Computed values

According to vdW-DF3-opt2, a sheet of HfZrNbS6 (hafnium zirconium niobium sulfide) [P312] (layer count 2) has a calculated band gap of 0.00 eV.
According to r2SCAN meta-GGA, the (11-20) surface plane of BaPdP (barium palladium phosphide) [P-6m2] (4.2 Å thick) has a surface energy of 0.84 J/m2.
According to r2SCAN meta-GGA, In-site Ca (Ca_In) in delafossite copper indium oxide [R-3m] (1/7 substitution) has a lattice constant a of 3.324 Å, a lattice constant c of 17.36 Å, a mean distance from the doped site to its 6 nearest neighbours of 2.324 Å and a change in volume per atom of 1.252 %.
According to GGA-PBEsol, the neutral Cl vacancy (V_Cl) in Na3MoCl6 (sodium hexachloromolybdate(III)) [P-31c] (supercell of 40 atoms) has a net spin moment of the cell of 13 μB and a largest spin moment on one atom of 2.645 μB.